Calculated properties

SnGeBi$_{2}$S$_{5}$ (space group R3m) by r2SCAN+rVV10 => density 5.625 g/cm3, average nearest-neighbor distance ⟨d$_{NN}$⟩ 2.681 angstrom, cell length a 3.926 angstrom, c-axis length 51.05 angstrom, average first-shell bond length around the S site 2.895 angstrom
TaNbSi$_{2}$C$_{4}$ (space group P3m1) by r²SCAN => density 6.386 g/cm3, average nearest-neighbor distance ⟨d$_{NN}$⟩ 1.959 angstrom, cell length a 3.226 angstrom, c-axis length 10.91 angstrom, Nb-site bond length averaged over the 4 nearest neighbours 2.072 angstrom
CuAl (space group P4/mmm) by r²SCAN => density 5.771 g/cm3, average nearest-neighbor distance ⟨d$_{NN}$⟩ 2.578 angstrom, cell length a 2.832 angstrom, c-axis length 3.247 angstrom, Cu-site bond length averaged over the 12 nearest neighbours 2.663 angstrom [experimental value: CuAl (body-centered orthorhombic): density = 5.13 g/cm³]
LaCoCu$_{2}$ (space group R3m) by r²SCAN => density 7.496 g/cm3, average nearest-neighbor distance ⟨d$_{NN}$⟩ 2.452 angstrom, cell length a 4.196 angstrom, c-axis length 14.16 angstrom, Co-site bond length averaged over the 10 nearest neighbours 2.709 angstrom